Simulation summary

| formula | symmetry | method | result |
|---|---|---|---|
| SrScGa | P4/nmm | r²SCAN | field gradient Vzz (Sr) -4.55 ×10²¹ V/m²; field gradient's asymmetry (Sr) 0.00; quadrupole coupling size (Sr) 33.6 MHz; highest NQR line (Sr) 5.60 MHz; field gradient Vzz (Sc) 2.28 ×10²¹ V/m²; field gradient's asymmetry (Sc) 0.00 |
| Ca2Pt4P3 | I-4m2 | r²SCAN | field gradient Vzz (Ca) 0.49 ×10²¹ V/m²; field gradient's asymmetry (Ca) 0.81; quadrupole coupling size (Ca) 0.483 MHz; highest NQR line (Ca) 0.096 MHz |